Cr2Se3O9 [P63/m] was studied in PBE+U, where its magnetic moment equals 0.00 μB per atom.
ordered Ge0.25Si0.75 [Fmm2] (+1% biaxial strain in the (100) plane) was studied in Tersoff (force field), where its cell volume per atom equals 22.3 A^3/atom.
Within rSCAN, LiCo6Bi4 [P-6m2] is found to have a near-Fermi-level density of states (DOS, window half-width ≈ 0.4 eV) of 0.717 states/eV per atom, an electron spin polarization in an energy window around EF of -43.81 % and a maximum local spin moment of 1.726 μB.
Within PET-OMat-S (machine-learned potential), PdNiGeSi [Pm] is found to have a cell volume per atom of 14.3 A^3/atom.